Simulation summary

Formula; Symmetry; Method; Result
Na2PuCl5; Cmcm; r2SCAN+U; "Bader partial charge averaged over Na sites 0.89 e; Bader partial charge averaged over Pu sites 2.07 e; Bader partial charge averaged over Cl sites -0.77 e"
La3NiAl4; Pmmn; r²SCAN; "Bader partial charge averaged over La sites 1.20 e; Bader partial charge averaged over Ni sites -1.83 e; Bader partial charge averaged over Al sites -0.44 e"